Simulation summary

With DD-r2SCANH, we obtain for Ni4SnSiO8 (F-43m) (pressurized to 8 GPa) a net moment of 0.6 μB per atom.
Calculations on MgCdSn2P4 (I-4) with PBEsol yield a mean electron mass of 0.09 electron masses.